Calculated properties

crystal & symmetry & case & method & lowest zone-centre optic mode frequency (negative when imaginary) [1/cm] \\
\hline
NbNi & Cmcm & - & MACE-MPA-0 (machine-learned potential) & 102.6 \\
LaNi4Sn & Cmmm & - & GGA-PBEsol & 92.08 \\
copper aluminum bromide (CuAlBr$_4$) & I-4 & cell parameters taken from CuAlCl$_4$ & r²SCAN & 62.74 \\
intermetallic Ti$_4$CuAl$_5$ & P-6m2 & - & HSE & 65.40 \\